Sn2VO6 (P21); r²SCAN+U+rVV10; net magnetization 0.0 μ_B/atom
SnRhRu2Mn2 (P-3m1); DFT (r2SCAN); net magnetization 0.0 μ_B/atom
MnNi2GeO6 (P-1); r²SCAN+U; net magnetization 0.0 μ_B/atom
Zn2PtPd (I4/mmm); BEEF-vdW; net magnetization 0.0 μ_B/atom
In5Mn3O12 (P-6m2); DFT (r2SCAN); net magnetization 0.0 μ_B/atom
GeF2 (P2_12_12_1); DFT (r2SCAN); net magnetization 0.0 μ_B/atom
SnSe (R-3m); r²SCAN+rVV10; net magnetization 0.0 μ_B/atom
Ti5Co5RbF36 (P-1); r²SCAN+U; net magnetization 0.0 μ_B/atom
Be3WN4 (P63mc); DFT (r2SCAN); net magnetization 0.0 μ_B/atom
YVCo3 (P-3m1); DFT (r2SCAN) (remark: the magnetic order is undecided); net magnetization 0.4 μ_B/atom
Cu2Ni6Co2H5 (P-3m1); DFT (PBEsol) (remark: the magnetic order is undecided); net magnetization 0.0 μ_B/atom
ordered HgTe0.5Se0.5 (P2/m); r²SCAN+rVV10; net magnetization 0.0 μ_B/atom
InRuAs2 (Pm); r²SCAN+rVV10; net magnetization 0.0 μ_B/atom
Al6Ga2Fe (P-62m); DFT (r2SCAN); net magnetization 0.0 μ_B/atom
V2AgO5 (C2); r²SCAN+U; net magnetization 0.0 μ_B/atom
BiPtS3 (P21/m); r²SCAN+rVV10; net magnetization 0.0 μ_B/atom
HfTi2C2 (R-3m); DFT (r2SCAN); net magnetization 0.0 μ_B/atom
Ag(BF4)F (P4/n); r²SCAN+rVV10; net magnetization 0.0 μ_B/atom
SrTeF6 (Fdd2); DFT (r2SCAN); net magnetization 0.0 μ_B/atom
Fe4MgO5 (P-1); r²SCAN+U; net magnetization 0.0 μ_B/atom
CuNa2Sb (Cmcm); HSEsol; net magnetization 0.0 μ_B/atom
InSbTe (Pnma); r²SCAN+rVV10; net magnetization 0.0 μ_B/atom
ordered Ba0.5Ca0.5Sn2 (R-3m); DFT (r2SCAN); net magnetization 0.0 μ_B/atom
Cs2LiCu2Fe2TaSe8 (P2); DFT (r2SCAN); net magnetization 0.0 μ_B/atom
Mn4BaO12 (Im-3m); DFT (r2SCAN); net magnetization 0.0 μ_B/atom
WScAs3 (P-1); r²SCAN+rVV10; net magnetization 0.0 μ_B/atom
WInN3 (Pna2_1); DFT (r2SCAN); net magnetization 0.0 μ_B/atom
Hf3O4 (P-1); DFT (r2SCAN); net magnetization 0.0 μ_B/atom
In2Ge2S3 (R3m); r²SCAN+rVV10; net magnetization 0.0 μ_B/atom
AlSi (Cmmm); DFT (r2SCAN); net magnetization 0.0 μ_B/atom
BiCuSb2 (P-3); r²SCAN+rVV10; net magnetization 0.0 μ_B/atom
Bi3Sn2Cu (P4/mmm); r²SCAN+rVV10; net magnetization 0.0 μ_B/atom